Q: What does HSE give for a nanosheet of gamma-palladium chloride in P2_1/c (4-layer)?
A: The ionization potential is 7.6 eV.

Task: estimate the rVV10 result for a nanosheet of Mo2SeTe3 in Cm (1-layer slab) (remark: doubtful).
Answer: ionization potential 5.2 eV